Calculated properties

- HfO<sub>2</sub> (P4<sub>2</sub>/nmc), Nb on the Hf site: DD-RSH-CAM (remark: this method missed its lab check on levels) emission linewidth at 300 K for hole capture by the 0 charge state 0.74 eV